The (11-20) surface plane of ordered In0.5Al0.5Sb [R3m, rhombohedral] (slab thickness = 4.5 Å) was studied in HSE06@PBE, where its electron affinity equals 3.5 eV.
An atomically thin sheet of Sc2Ge2S5 [P-3m1, trigonal] (2-layer-thick film) was studied in vdW-DF-cx, where its electron affinity equals 4.9 eV.
Within PBE+D3(BJ), the (010) surface plane of GaAl2N3 [Imm2, orthorhombic] (slab thickness = 9.4 Å) is found to have an electron affinity of 3.4 eV.
Within DFT-PBE, the (110) surface plane of half-Heusler TiNiSi (slab thickness = 9.8 Å) is found to have an electron affinity of 4.1 eV.
Within DFT-PBE, the (11-20) surface plane of ordered Cd0.5Hg0.5Se [P3m1, trigonal] (slab thickness = 6.5 Å) is found to have an electron affinity of 3.9 eV.
V_Ga^{0} in a sheet of GaS (gallium monosulfide) (36-atom supercell) was studied in DFT-PBEsol (remark: doubtful), where its electron affinity equals 6.0 eV.
Within DFT-r2SCAN, the (010) surface plane of ordered Ag2Se0.5Te0.5 [Pc, monoclinic] (slab thickness = 4.3 Å) is found to have an electron affinity of 3.7 eV.
Experimentally, TiO2 (rutile, P42/mnm) has an electron affinity of 3.9 eV (approximate). Within DFT (LDA), the (110) surface plane of rutile titanium(IV) oxide (slab thickness = 9.7 Å) is found to have an electron affinity of 6.3 eV.
The (11-20) surface plane of TlInP2 [R3m, rhombohedral] (slab thickness = 8.5 Å) was studied in DFT-PBE, where its electron affinity equals 4.3 eV.
An atomically thin sheet of MoSeTe [C2/m, monoclinic] (layer number N = 1) was studied in DFT (LDA), where its electron affinity equals 4.1 eV.
Within PBE+D3(BJ), a neutral Te vacancy (6-fold site) in a sheet of Sb4S3Te3 (20-atom cell) is found to have an electron affinity of 4.5 eV.
The (001) surface of Hf2N2O [C2/c] (9.6 Å film) was studied in PBE0@PBE, where its electron affinity equals 1.3 eV.
Within DFT (LDA), the (10-10) surface of ZrHfC2 [R-3m] (3.8 Å film) is found to have an electron affinity of 3.6 eV.
The (110) surface plane of K2Se3 (dipotassium triselenide) [Cmc2_1, orthorhombic] (slab thickness = 6.0 Å) was studied in HSE06@PBE, where its electron affinity equals 2.5 eV.
The (11-20) surface plane of SrBi2O6 [P-31m, trigonal] (slab thickness = 8.4 Å) was studied in DFT-PBEsol, where its electron affinity equals 6.1 eV.
The (11-20) surface plane of ordered Mg0.75Zn0.25O [R-3m, rhombohedral] (slab thickness = 4.5 Å) was studied in DFT-PBEsol, where its electron affinity equals 3.6 eV.
An atomically thin sheet of CdI2-type hafnium(IV) sulfide (layer number N = 1) was studied in r2SCAN+rVV10, where its electron affinity equals 5.1 eV.
Within PBE+U, a (100) thin film of MnCoF4 (~10 Å slab cut parallel to {110} of the tetragonal parent structure, with Br occupying the outermost F sites) is found to have an electron affinity of 4.5 eV.
The (010) surface plane of In2GaP3 [Imm2, orthorhombic] (slab thickness = 6.1 Å) was studied in HSE06@PBE, where its electron affinity equals 4.2 eV.
The (001) surface plane of reidite (zirconium(IV) silicate) [I4_1/a, tetragonal] (slab thickness = 5.3 Å) was studied in HSE06@PBE, where its electron affinity equals 2.5 eV.
An atomically thin sheet of Al4Ga2TeSe5 was studied in PBE+D4 (remark: doubtful), where its electron affinity equals 3.9 eV.
The (100) surface plane of ordered Hf0.5Ti0.5O2 [Pmma, orthorhombic] (slab thickness = 5.9 Å) was studied in DFT-PBE, where its electron affinity equals 4.2 eV.
The (010) surface plane of Hg3S2Se [Cm, monoclinic] (slab thickness = 12.6 Å) was studied in PBE+D3, where its electron affinity equals 5.0 eV.
When KCl (Fm-3m) is measured, the electron affinity is 0.413 eV. Within DFT-PBE, the (110) surface plane of B2 muriate of potash (slab thickness = 16.3 Å) is found to have an electron affinity of 1.3 eV.